Task: estimate the r²SCAN result for a W-for-Ti substitution (W_Ti) in macedonite (lead titanate) (remark: this charge state isn't settled).
Answer: minimum W–O interatomic distance in charge state +1 1.76 Å and off-center displacement of W (charge state +1) 0.17 Å

Task: estimate the DD-RSH-CAM result for a W-for-Ga substitution (W_Ga) in alpha-gallium oxide.
Answer: minimum W–O interatomic distance in charge state 0 2.07 Å and off-center displacement of W (charge state 0) 0.06 Å